Calculated properties

formula & symmetry & case & functional & remark & substitution energy [eV] \\
\hline
InAl9Sb10 & P1 & Sn substituting for Al (site 9 of 9), 1 in 18 & PBEsol & - & 1.0 \\
ordered Si$_{1.5}$Ge$_{0.5}$C & P1 & In-for-Si substitution (InSi) (site 1 of 6), 1 in 12 & vdW-DF2 & doubtful: it includes the strain energy of another functional's geometry & 2.0 \\
β-K2SO4-type barium orthosilicate & - & Na-for-Ba substitution (NaBa) (20-fold site), 1 in 8 & r2SCAN & - & 5.1 \\
RaCdSbF & P4/nmm & As substituting for Sb, 1 in 8 & HSE06 & - & -0.1 \\
ordered Ba$_{0.5}$Sr$_{0.5}$Cl$_{2}$ & R-3m & I-for-Cl substitution (ICl) (10-fold site), 1 in 16 & MACE-MPA-0 (machine-learned potential) & - & 1.4 \\
potassium perruthenate (KRuO$_{4}$) & I4$_{1}$/a & Sr-for-K substitution (SrK), 1 in 4 & PBEsol & - & -2.8 \\
Ti6Rh7Al16 & Fm-3m & Hf substituting for Ti, 1 in 6 & r2SCAN & - & -0.3 \\
silicon diselenide (SiSe$_{2}$) & P2$_{1}$/c & Te-for-Se substitution (TeSe) (site 3 of 4), 1 in 32 & r2SCAN+rVV10 & doubtful: the cell isn't fully relaxed & 0.7 \\
ordered Ga$_{0.75}$Al$_{0.25}$As & Pmm2 & Ge-for-Ga substitution (GeGa) (site 2 of 2), 1 in 12 & PBEsol & doubtful & 1.4 \\
ZrPS & C2/m & Se substituting for S, 1 in 10 & r2SCAN & - & 0.6 \\
Ta$_{5}$B$_{2}$Ge & Fmmm & Nb-for-Ta substitution (NbTa) (4-fold site), 1 in 20 & PET-MAD-S 1.6 (machine-learned potential) & - & 0.0 \\
AuCu4In & F-43m & Pb substituting for In, 1 in 4 & PET-OMAD-S (machine-learned potential) & - & 0.7 \\
graphite (carbon) & P6$_{3}$/mmc & Cl substitutional (ClC) (site 1 of 2), 1 in 48 & r2SCAN+rVV10 & doubtful: the cell's symmetry or starting geometry may have kept it from a lower structure & 10.1 \\
Pb$_{3}$CdTe$_{4}$ & Cmmm & Tl-for-Pb substitution (TlPb) (site 2 of 2), 1 in 12 & PET-OMat-S (machine-learned potential) & - & 0.2 \\
ordered Sn$_{0.2}$Ge$_{0.8}$ & C2/m & Sb-for-Sn substitution (SbSn), 1 in 6 & rSCAN & doubtful: it includes the strain energy of another functional's geometry & 0.2 \\
Li$_{8}$Pb$_{3}$ & C2/m & Cd-for-Pb substitution (CdPb) (14-fold site), 1 in 9 & MACE-MPA-0 (machine-learned potential) & - & 0.3 \\